Computed values

amorphous InGaZnO4 cooled from the melt at 270 K/ps, In atom (bonded to 5 O; 3.36 Å from the defect) at an O vacancy holding one H (charge -1; as H on metal; the missing O was bonded to 2 In and 2 Zn; nearest metals Zn at 1.8 Å, In at 2.1 Å, Zn at 2.1 Å, In at 2.4 Å and Ga at 3.3 Å); r2SCAN meta-GGA (remark: not checked against measurements; a learned potential made the glass; it may ionize in a larger cell; metals trap two of the electrons, and in HSE06 such forms are almost never as stable as charge +1; without the cell's charged background, about 0.2 eV higher per unit of positive charge; with the core hole its sign may differ); initial-state ΔBE(In 1s) vs. the In mean in the defect-free film -0.04 eV; In 1s BE shift (initial state only, same atom, defective minus pristine) -0.05 eV
amorphous In-Ga-Zn oxide (In:Ga:Zn = 2:1:1), In atom (bonded to 5 O; 2.67 Å from the defect) at an O vacancy holding one H (charge +1; as H on metal; the missing O was bonded to 3 In and 1 Zn; nearest metals In at 1.9 Å, In at 2.5 Å, Zn at 2.6 Å, In at 2.7 Å and In at 3.3 Å); r2SCAN meta-GGA (remark: not checked against measurements; a learned potential made the glass; includes a lasting rearrangement of the glass; without the cell's charged background, about 0.2 eV higher per unit of positive charge; with the core hole its sign may differ); initial-state ΔBE(In 1s) vs. the In mean in the defect-free film 0.08 eV; In 1s BE shift (initial state only, same atom, defective minus pristine) 0.19 eV